Computed values

With r2SCAN, we obtain for rhenium interstitial in amorphous Hf₄₁Si₁₁N₄₈ (starting positions at the largest voids, after relaxation, mean over sites) (remark: not checked against measurements; a learned potential made the glass) a dissolution energy relative to bulk Re of 1.15 eV.

With PBEsol on r²SCAN geometries, we obtain for the point defect Cd_Mo in Mo [Im3̄m, no. 229] (remark: not checked against measurements) a dissolution energy of Cd, referenced to bulk Cd of 1.56 eV.

With r²SCAN+rVV10 on r²SCAN geometries, we obtain for tungsten interstitial in amorphous Al₃O₃N (defect charge +2, E_F at mid-gap, mean over cells (lowest-energy site in each)) (remark: not checked against measurements; a learned potential made the glass; the glass settled further in some cells) a dissolution energy relative to bulk W of 4.85 eV and a solution energy (atomic W reference) of -3.50 eV.

Calculations on the point defect Cu_Ni in Al₃Ni₂ [P3̄m1, no. 164] (chemical-potential range limited by precipitation of the pure elements or by vacancies forming spontaneously, without other compounds as competing phases) with PBEsol on r²SCAN geometries (remark: not checked against measurements) yield a solution energy of Cu under Ni-rich conditions, relative to bulk Cu of 0.82 eV and a solution energy of Cu under Al-rich conditions, relative to bulk Cu of -0.73 eV.

With PBEsol on r²SCAN geometries, we obtain for the point defect Ni_C in AlTa₂C [P6₃/mmc, no. 194] (remark: not checked against measurements) a heat of solution of nickel (references: bulk Ni, diamond-phase carbon) of 4.43 eV.

With RPBE on r²SCAN geometries, we obtain for Li on Ti's site in Ti2CN [I41/amd] (an ordered alloy) (remark: not checked against measurements) a solution energy of Li relative to bulk Li and bulk Ti of 2.89 eV.

Calculations on the point defect Al_Si in IrSi [Pnma, no. 62] (chemical-potential range limited by precipitation of the pure elements or by vacancies forming spontaneously, without other compounds as competing phases) with RPBE on r²SCAN geometries (remark: not checked against measurements) yield a solution energy of Al under Ir-rich conditions, relative to bulk Al of -1.13 eV and a solution energy of Al under Si-rich conditions, relative to bulk Al of 0.20 eV.

With DD-PBE0 on r²SCAN geometries, we obtain for molybdenum interstitial in amorphous Sc₂O₃ (defect charge +3, E_F at mid-gap, mean over cells (lowest-energy site in each)) (remark: not checked against measurements; a learned potential made the glass) a solution energy (atomic Mo reference) of -6.13 eV.

With RPBE on r²SCAN geometries, we obtain for the point defect Os_Si in Ni₃Si [Pm3̄m, no. 221] (chemical-potential range limited by precipitation of the pure elements or by vacancies forming spontaneously, without other compounds as competing phases) (remark: not checked against measurements) a solution energy of Os under Ni-rich conditions, relative to bulk Os of 1.28 eV and a solution energy of Os under Si-rich conditions, relative to bulk Os of 2.99 eV.

With optB86b-vdW on r²SCAN geometries, we obtain for the point defect Ge_N in HfN [Fm3̄m, no. 225] (chemical-potential range limited by precipitation of the pure elements or by vacancies forming spontaneously, without other compounds as competing phases) (remark: not checked against measurements) a solution energy of Ge under Hf-rich conditions, relative to bulk Ge of 2.90 eV and a solution energy of Ge under N-rich conditions, relative to bulk Ge of 4.55 eV.

Calculations on the V_Ta–Cl complex in Ta₂C [P3̄m1, no. 164] (Cl with 3 Ta and 3 C neighbors, including Ta vacancy formation, chemical potentials from gaseous Cl₂ for Cl and the pure element for Ta) with RPBE on rescaled r²SCAN geometries (remark: not checked against measurements) yield an E_sol (no ZPE) of 4.23 eV and a solution energy including r2SCAN zero-point energy of 4.27 eV.

With RPBE on r²SCAN geometries, we obtain for the point defect In_W in WN [Pm3̄m, no. 221] (remark: not checked against measurements) a solution energy of In relative to bulk In and bulk W of 3.96 eV.

Calculations on an excess Sr atom dissolved in P-doped SiO2 glass with P:Si of 1:8 (charge 0 e, most stable site in each amorphous cell, cell-averaged) with PBEsol on r²SCAN geometries (remark: not checked against measurements; the glass is a bond-switching model) yield a dissolution energy relative to bulk Sr of -2.26 eV and a solution energy (atomic Sr reference) of -4.07 eV.

Calculations on H trapped at a vacancy of Nb in Nb4N3 [I4/mmm] (the lowest of the inequivalent Nb sites, H next to 5 Nb, including the vacancy's formation, H taken from H2 gas, removed Nb referred to the pure element) with r²SCAN+rVV10 on rescaled r²SCAN geometries (remark: not checked against measurements) yield an E_sol (no ZPE) of 1.14 eV and a solution energy including r2SCAN zero-point energy of 1.15 eV.

With PBEsol on r²SCAN geometries, we obtain for the point defect Ru_Ta in Ta₄N₅ [I4/m, no. 87] (chemical-potential range limited by precipitation of the pure elements or by vacancies forming spontaneously, without other compounds as competing phases) (remark: not checked against measurements) a solution energy of Ru under Ta-rich conditions, relative to bulk Ru of 4.04 eV and a solution energy of Ru under N-rich conditions, relative to bulk Ru of 1.21 eV.

With r2SCAN, we obtain for the point defect Oᵢ in TaTiN₂ [I4₁/amd, no. 141] (ground-state site, O surrounded by 2 Ti, 2 Ta and 4 N, O chemical potential from the O₂ molecule) (remark: not checked against measurements; the real crystal is probably full of vacancies, unlike this ideal one) an E_sol (no ZPE) of 0.73 eV and an E_sol (with ZPE) of 0.80 eV.